Simulation summary

With HSE06 hybrid DFT, we obtain for Li_Ga in zinc indium gallium oxide (ZnInGaO4) in R3m a lowest stable charge state q of -2 e.

Calculations on interstitial P in wurtzite GaN in P63mc with HSE06 hybrid DFT (remark: a lower state may be missing; this method missed its lab check) yield a lowest stable charge state q of -1 e.